Calculated properties

crystal	symmetry	case	functional	remark	result
the Cu vacancy on Al-terminated C2/m CuAl(11-1)	-	top atoms shifted to the lowest form found in the cut's own cell, cell with β = 125°	r2SCAN meta-GGA	this method missed its lab check on pure metals' adatoms; its lowest form is Al vacancy plus Al on Cu's site; a lower path may exist; this form of the face wouldn't be stable in equilibrium	migration barrier (along [1-10]) 1.44 eV; saddle-point energy relative to the unreconstructed defect (along [1-10]) 0.88 eV; migration barrier (across [1-10]) 2.00 eV; saddle-point energy relative to the unreconstructed defect (across [1-10]) 1.43 eV
w-GaN:(Zn,O) with Zn substituting 8.33% of cations and O substituting 8.33% of anions	-	zero external stress, random alloy modelled by one Ga$_{44}$Zn$_4$N$_{44}$O$_4$ SQS, no domain walls	DFT (PBEsol)	the same calculation in r2SCAN+rVV10 missed its lab check	piezoelectric constant d33 2.9 pm/V; piezoelectric constant d31 -1.6 pm/V; piezoelectric constant d15 -3.5 pm/V; piezoelectric constant d33,f of a clamped film (along c) 2.13 pm/V
zincblende GaAs	-	Ga-site Mn, q = -1, 5 unpaired spins, without phonon-carrier scattering	HSE06 (partly with r2SCAN force constants) + T-matrix and Boltzmann transport	the same calculation in r2SCAN missed its lab check on dopants that give free carriers; the defect's scattering is probably a little low; leaves out scattering by the defect's spin or reorientation	lattice thermal conductivity at 300 K (1e17 defects/cm³) 46.2 W/(m K); lattice thermal conductivity at 300 K (1e18 defects/cm³) 45.9 W/(m K); lattice thermal conductivity at 300 K (1e19 defects/cm³) 43.7 W/(m K); lattice thermal conductivity at 300 K (1e20 defects/cm³) 32.8 W/(m K); lattice thermal conductivity at 300 K (1e21 defects/cm³) 16.2 W/(m K)
Rh	Fm-3m, cubic	[010] step on the (100) surface, one atomic layer in height, derived from (301) without reconstruction, steps separated by terraces of width 5.7 Å	LDA on rescaled PBEsol geometries	such dipoles came out smaller than the few measured ones	step dipole moment per period (positive if it lowers the work function) 0.230 D
CH2C(C)CH2O adsorbed on Ru(10-15)	-	-	optB88-vdW//rev-vdW-DF2	the same calculation in rev-vdW-DF2 missed its lab check	formation energy (against CH4(g), H2O(g) and H2(g)) 2.83 eV
bare monoclinic HfO2(-111)	-	one impact of a neutral 35 eV Ar atom, incident along the normal, on a line that passes 0.80 Å from O 1.2 Å below the top and 1.59 Å from Hf 1.2 Å below the top, slab at 0 K, depths below the host's highest atom, negative above it	r2SCAN molecular dynamics	one trajectory, not a mean	gain in potential energy (at 40.1 fs) 13.92 eV; gain in potential energy (at 79.4 fs) 20.36 eV; gain in potential energy (at 119.8 fs) 20.87 eV; gain in potential energy (at 175.9 fs) 17.41 eV; gain in potential energy (at 211.9 fs) 16.23 eV; gain in potential energy (at 253.9 fs) 13.03 eV
reaction MoCl$_5$(g) + 13/12 Si$_3$H$_8$(g) → MoSi$_2$(s) + 5/4 SiCl$_4$(g) + 13/3 H$_2$(g)	-	-	ωB97M(2) with measured sublimation enthalpies and rev-vdW-DF2's formation energy of the solid	the same calculation in ωB97M-V missed its lab check	reaction enthalpy at 298 K -6.74 eV
borophosphosilicate glass (Si$_{28}$B$_6$P$_4$O$_{75}$, B:P:Si = 3:2:14)	-	reaction B-O + HF → B-F + H-O of one molecule with one B-O bond, one typical scissile bond of 1.35 Å, first coordination shell of the attacked B: 3 O, of the leaving O: 1 B and 1 Si subtending 142°	r2SCAN+rVV10	the glass is a bond-switching model; the highest of 2 saddles	computed gap of the cell at Γ (at the transition state) 5.73 eV
zinc blende Al$_{0.67}$Sc$_{0.33}$N doped with Si on 12.5% of cation sites, charge-compensated by cation vacancies on 4.17% of cation sites	-	fully relaxed, single Al$_{24}$Sc$_{16}$Si$_6$N$_{48}$ SQS	DFT (PBEsol)	not checked against measurements	energy relative to the wurtzite phase 97.1 meV per formula unit
free-standing (100) slab of polar orthorhombic (Pca21) Hf$_{0.5}$Zr$_{0.5}$O$_2$ with 2 cation layers	-	polar axis along c, alternating Hf and Zr planes, 2 H$_2$O adsorbed per 26 Å² surface cell on each side	r2SCAN+rVV10	not checked against measurements	mean bond length in cation layer 1 (counted from the polarization's positive face) 2.133 Å; mean bond length in cation layer 2 (counted from the polarization's positive face) 2.131 Å
gas-phase dissociation IrMeCl2 → IrMeCl + Cl	-	-	r2SCAN-D4//ωB97X-D3(BJ)	not checked against measurements; a ground state's spin is unsure	bond dissociation energy at 0 K 3.92 eV
ZnO (P63mc) with Mo on 2.78% of the Zn sites (1.2×10²¹ cm⁻³)	-	periodic array of neutral dopants, at the undoped r2SCAN lattice, site symmetry 3m, no spin-orbit coupling	HSE06 on r2SCAN geometries	not checked against measurements	Fermi level above the conduction band edge (undoped host with as many electrons in rigid bands) 1.663 eV; density of states at the Fermi level (undoped host with as many electrons in rigid bands) 2.9e+21 per eV per cm³
dissociation of adsorbed CH$_3$CHCH$_2$ into adsorbed CH$_2$CHCH$_2$ and H on the Co/Si-terminated CoSi$_2$(110) surface	-	-	rev-vdW-DF2	not checked against measurements	reaction energy (each species adsorbed separately) 0.42 eV
c-BN	-	B-site Zr, charge state +1, free-carrier scattering neglected, defect concentration 1 × 10²⁰ cm⁻³	PBEsol (partly with r2SCAN force constants) + T-matrix and Boltzmann transport	the same calculation in r2SCAN missed its lab check on dopants that give free carriers; the defect's scattering is probably a little low; from a small supercell, whose images affect the defect strongly	lattice thermal conductivity at 300 K (free paths limited by boundaries to 20 nm) 55.8 W/(m K); lattice thermal conductivity at 300 K (free paths limited by boundaries to 100 nm) 130 W/(m K); lattice thermal conductivity at 300 K (free paths limited by boundaries to 1000 nm) 205 W/(m K)
bixbyite In$_2$O$_3$	-	In-site Sb, most stable configuration of each charge state	HSE06 hybrid DFT	not checked against measurements	relaxation volume (charge +2, Fermi level at the valence band top) -1.2 Å³; relaxation volume (charge +2, Fermi level at the conduction band bottom) 10.7 Å³; slope of the formation energy with tensile biaxial strain in the (001) plane (charge +2, Fermi level at the valence band top) 13 meV/%; slope of the formation energy with tensile strain under uniaxial stress along [110] (charge +2, Fermi level at the valence band top, minimum over orientations) -18 meV/%; slope of the formation energy with tensile strain under uniaxial stress along [110] (charge +2, Fermi level at the valence band top, maximum over orientations) 26 meV/%
MgO	Fm-3m	Co on Mg's site, charge +1, no free-carrier scattering, 1e20 defects/cm³	PBEsol (partly with r2SCAN force constants) + T-matrix and Boltzmann transport	the same calculation in r2SCAN missed its lab check on dopants that give free carriers; the defect's scattering is probably a little low	mean phonon-defect scattering rate from the force-constant change alone (2 THz) 0.010 ns⁻¹; mean phonon-defect scattering rate from the force-constant change alone (3 THz) 0.092 ns⁻¹; mean phonon-defect scattering rate from the force-constant change alone (4 THz) 0.62 ns⁻¹; mean phonon-defect scattering rate from the force-constant change alone (6 THz) 12 ns⁻¹; mean phonon-defect scattering rate from the force-constant change alone (8 THz) 60 ns⁻¹; mean phonon-defect scattering rate from the force-constant change alone (12 THz) 89 ns⁻¹
the gas-phase dissociative ionization e⁻ + NiOCl → NiCl + O⁺ + 2 e⁻	-	-	r2SCAN-D4//ωB97X-D3(BJ)	not checked against measurements	thermochemical threshold energy at 0 K 17.95 eV
α-cristobalite SiO2(101) with 4.9 single silanols per nm²	-	C atom (in C5H5Mg; bonded to H, 2 C and Mg; one of 5 alike) of the adsorbed product of the step O-H* + MgCp2 → O-Mg(C5H5)* + CpH, coverage 0.61 per nm²	HSE06 ΔSCF on r2SCAN+rVV10 geometries	not checked against measurements; the product may have lower forms	core-level C 1s binding-energy shift (relative to C bonded to H, 2 C and Mg in gaseous MgCp2) -0.37 eV
one Na atom on free-standing monolayer 1H-MoTe2 with one Te vacancy in the upper face	-	where it lands from below	r2SCAN+rVV10	-	Bader charge of Na 0.85 e; Hirshfeld moment of Na 0.01 μB; net spin moment 1 μB; shortest Na-Mo distance 3.29 Å
polar orthorhombic (Pca21) Hf0.5Zr0.5O2 with Gd on 6.25% of the cation sites and Ta on 6.25% of the cation sites	-	stress-free, one quasi-random Hf14Zr14Gd2Ta2O64 cell, single domain, axis 1 the long one and 3 along the polarization as counted from fluorite	r2SCAN+rVV10	not checked against measurements	elastic constant C11 376 GPa; elastic constant C22 394 GPa; elastic constant C33 377 GPa; elastic constant C23 129 GPa; elastic constant C13 113 GPa; elastic constant C12 148 GPa
SiC	P6$_3$mc, hexagonal	1/3[2-1-10](0001) slip, p-type 4H, shuffle set, hole carrier density 2×10²⁰ h⁺/cm³	HSE06 on r2SCAN geometries	not checked against measurements	unstable stacking fault energy (also relaxed sideways) 4059 mJ/m²
HfO2/SiO2 on Si(001) (model 2)	-	Hf atom (bonded to 6 O at 1.96 to 2.19 Å; 1.2 Å into the amorphous HfO2 from the SiO2/HfO2 interface nearest the channel's lower face) in a stack	r2SCAN ΔSCF on HSE06 geometries	atoms' shifts narrowly missed their lab check; one small model of the interface; a final state kept from drawing electrons into an empty level; the frozen core made Hf's shifts 21% too large in test molecules	core-level Hf 4f binding-energy shift (relative to the mean line inside the amorphous HfO2) -0.20 eV
tetragonal ZrO$_2$:La,Nb (P42/nmc, 12.5% La and 12.5% Nb relative to all cations)	-	fully relaxed, single Zr$_{24}$La$_4$Nb$_4$O$_{64}$ SQS	r2SCAN+rVV10	-	effective coordination number of La 7.9; mean bond length of La 2.428 Å; effective coordination number of Zr 6.6; mean bond length of Zr 2.157 Å; effective coordination number of Nb 4.4; mean bond length of Nb 1.918 Å
amorphous mixed oxide of indium, gallium and zinc in the atomic proportions 4:1:1	-	O atom (bonded to 3 In and 1 Zn; 3.55 Å from the defect) at an O vacancy (charge +2; the missing O was bonded to 2 In and 2 Ga; nearest metals Ga at 2.2 Å, In at 2.3 Å, In at 2.5 Å, Ga at 2.8 Å and Zn at 3.3 Å)	HSE06 on r2SCAN geometries	such values missed their lab check; a learned potential made the glass; includes a lasting rearrangement of the glass	quadrupole coupling C_Q of ¹⁷O 3.31 MHz